Simulation summary

Within LAK on r2SCAN geometries, a Ga atom (neighbours O at 1.85, 1.85 and 1.86 Å; H at 1.63 Å; nearest metal Zn at 3.17 Å; 1.63 Å from the defect) at an O vacancy holding one H (charge +1; as H on metal; the missing O was bonded to 2 Ga and 1 Zn; nearest metals Ga at 1.8 Å, Zn at 2.0 Å, Ga at 2.8 Å, Zn at 3.2 Å and In at 3.3 Å) in a-InGaZnO₄ (remark: such values missed their lab check; a learned potential made the glass) is found to have a C_Q(⁷¹Ga) of -5.7 MHz and an electric-field-gradient (EFG) asymmetry η of 0.73.